Computed values

SrAs2O6 [P-31m] was studied in MS2, where its hole eff. mass (directional harmonic avg.) equals 3.423 m₀.

Within DFT (PBE), Si2GeO6 [C222] (-2.4% biaxial strain in the (001) plane) (remark: doubtful) is found to have a hole eff. mass (directional harmonic avg.) of 2.432 m₀ and an energy difference ΔE with respect to the unstrained lattice of 6.629 meV per atom.

W4S7Se [P3m1] (-3% uniaxial strain along [11-20]) was studied in r2SCAN meta-GGA, where its hole eff. mass (directional harmonic avg.) equals 0.937 m₀.

Within PW91, BaNCTeCl [P21/m] (-2.4% biaxial strain in the (100) plane) (remark: doubtful) is found to have a hole eff. mass (directional harmonic avg.) of 1.293 m₀.

Within PBEsol+D3(BJ), BaCl2 [Pnma] (remark: doubtful) is found to have a hole eff. mass (directional harmonic avg.) of 1.244 m₀.

Within DFT-LDA, alpha-cristobalite SiO2 (at 2.5 GPa) is found to have a hole eff. mass (directional harmonic avg.) of 2.012 m₀.

A free-standing 2D crystal of As (uniaxial strain of +1% in the sheet plane, transverse to the shortest primitive vector) was studied in DFT (PBEsol) (remark: doubtful: the gap is so narrow that the bands may be inverted), where its hole eff. mass (directional harmonic avg.) equals 0.045 m₀.

Within GFN1-xTB (tight binding), TiSi6C7 [R3m] (+1.5% biaxial strain in the (0001) plane, other dimensions held) is found to have a hole eff. mass (directional harmonic avg.) of 1.422 m₀.

Within DFT (PBE), HfTiO4 [P21/m] (+1.2% biaxial strain parallel to (010)) (remark: doubtful) is found to have a hole eff. mass (directional harmonic avg.) of 1.874 m₀.

Na3OCl [Pm-3m] (+2% biaxial strain in the (111) plane) was studied in PBEsol+D3(BJ), where its hole eff. mass (directional harmonic avg.) equals 1.586 m₀, its energy difference ΔE with respect to the unstrained lattice equals 3.005 meV per atom and its average in-plane stress (tensile positive) equals 1.420 GPa.

K2ClBr [R-3m] (under biaxial strain of +1% in the (0001) plane, other dimensions fixed) was studied in DFT (PBEsol) (remark: doubtful), where its hole eff. mass (directional harmonic avg.) equals 1.676 m₀.

Cd4Zn2SSe5 [P3m1] (under biaxial strain of -1.5% in the (0001) plane, other dimensions fixed) was studied in DFT (PBEsol), where its hole eff. mass (directional harmonic avg.) equals 0.236 m₀, its energy difference ΔE with respect to the unstrained lattice equals 5.207 meV per atom and its average in-plane stress (tensile positive) equals -1.979 GPa.

SnSi5Ge6 [Cm] was studied in DFT (PBE), where its hole eff. mass (directional harmonic avg.) equals 0.097 m₀.

rhombohedral LiNbO3 [R3c] (under uniaxial strain of +1% in the [1-100] direction, other dimensions fixed) was studied in DFT (PBE), where its hole eff. mass (directional harmonic avg.) equals 2.067 m₀, its energy difference ΔE with respect to the unstrained lattice equals 0.432 meV per atom and its σ (uniaxial, tension positive) equals 1.778 GPa.

KScZr2O6 [Pmm2] (at 12 GPa) was studied in r2SCAN meta-GGA (remark: doubtful), where its hole eff. mass (directional harmonic avg.) equals 2.327 m₀.

Within r2SCAN meta-GGA, MgZnSn2O6 [R3] (at 4 GPa) is found to have a hole eff. mass (directional harmonic avg.) of 2.018 m₀.